Simulation summary

| crystal | case | theory | remark | log10 of the rate of crossing the barrier in s⁻¹ (from the gas at 1 Torr, per free site, 25 °C) | log10 of the rate of crossing the barrier in s⁻¹ (from the gas at 1 Torr, per free site, 250 °C) | log10 of the rate of crossing the barrier in s⁻¹ (from the gas at 1 Torr, per free site, 600 °C) | log10 of the rate constant of crossing the barrier in s⁻¹ (from the adsorbed state, 25 °C) | log10 of the rate constant of crossing the barrier in s⁻¹ (from the adsorbed state, 250 °C) | log10 of the rate constant of crossing the barrier in s⁻¹ (from the adsorbed state, 600 °C) |
|---|---|---|---|---|---|---|---|---|---|
| amorphous SiO2 with 4.1 F per nm² | etch step (*O)3SiF + HCl(g) → (*O)2SiClF + *OH (HCl breaking the Si-O back bond), at the Si that starts bonded to F at 1.56, O at 1.61, O at 1.62 and O at 1.64 Å, whose 1.64 Å bond breaks, 1.45 nm² cell | transition-state theory on HSE06-D3(BJ)//r2SCAN+rVV10 with a CCSD(T) cluster correction | r2SCAN+rVV10 missed its lab check on barriers; one patch of a glass that a learned potential made; one site of one small amorphous model; the surface is metastable, as it has a lower form | -22.9 | -12.1 | -6.3 | -18.4 | -5.8 | 0.8 |